DFT results

PET-MAD-S 1.6 (machine-learned potential) predicts that Ta₅Al₃ (I4/mcm) has a modulus of rigidity (Hill average) of 82.57 GPa, an aggregate Young's modulus Y (VRH) of 213.1 GPa, an elastic stiffness c11 of 327.8 GPa, an elastic stiffness c12 of 95.47 GPa, an elastic stiffness c13 of 94.13 GPa and an elastic stiffness c33 of 303.6 GPa. r²SCAN gives Ni3Pt4Cu (P4/mmm) (remark: doubtful) a modulus of rigidity (Hill average) of 91.38 GPa, an aggregate Young's modulus Y (VRH) of 241.8 GPa, an elastic stiffness c11 of 365.5 GPa, an elastic stiffness c12 of 146.2 GPa, an elastic stiffness c13 of 188.6 GPa and an elastic stiffness c33 of 276.6 GPa. LDA+U gives P2-NaCoO₂ (P6₃/mmc) a modulus of rigidity (Hill average) of 97.42 GPa, an aggregate Young's modulus Y (VRH) of 245.4 GPa, an elastic stiffness c11 of 363.9 GPa, an elastic stiffness c12 of 108.3 GPa and an elastic stiffness c13 of 83.79 GPa. MACE-MPA-0 (machine-learned potential) gives CaLaGa₄ (F4̄3m) a modulus of rigidity (Hill average) of 26.87 GPa, an aggregate Young's modulus Y (VRH) of 68.50 GPa, an elastic stiffness c11 of 92.07 GPa, an elastic stiffness c12 of 29.98 GPa, an elastic stiffness c44 of 24.40 GPa and a Poisson's ratio (Voigt–Reuss–Hill average) of 0.275. SevenNet-0 (machine-learned potential) gives Ag7Al (Fmmm) a modulus of rigidity (Hill average) of 15.53 GPa, an aggregate Young's modulus Y (VRH) of 44.09 GPa, a Poisson's ratio (Voigt–Reuss–Hill average) of 0.419, an aggregate compressional wave velocity VP of 3.492 km s⁻¹, a vt (polycrystal) of 1.300 km s⁻¹ and a Debye temperature ΘD from the average sound velocity of 168.7 K. SevenNet-l3i5 (machine-learned potential) predicts that Co₆NiTi₂Si₂ (P3m1) has a modulus of rigidity (Hill average) of 46.80 GPa, an aggregate Young's modulus Y (VRH) of 128.6 GPa, an elastic stiffness c11 of 259.4 GPa, an elastic stiffness c12 of 174.2 GPa, an elastic stiffness c13 of 101.2 GPa and an elastic stiffness c33 of 264.2 GPa. EAM (force field) predicts that WMg₆ (Fm3̄m) has a modulus of rigidity (Hill average) of 26.36 GPa, an aggregate Young's modulus Y (VRH) of 68.33 GPa, an elastic stiffness c11 of 75.89 GPa, an elastic stiffness c12 of 45.77 GPa, an elastic stiffness c44 of 38.34 GPa and a Poisson's ratio (Voigt–Reuss–Hill average) of 0.296. MACE-MPA-0 (machine-learned potential) predicts that Mn₃Co₃Al₅Ge (Cmm2) has a modulus of rigidity (Hill average) of 79.12 GPa, an aggregate Young's modulus Y (VRH) of 199.2 GPa, a Poisson's ratio (Voigt–Reuss–Hill average) of 0.259, an aggregate compressional wave velocity VP of 6.285 km s⁻¹, a vt (polycrystal) of 3.585 km s⁻¹ and a Debye temperature ΘD from the average sound velocity of 513.2 K.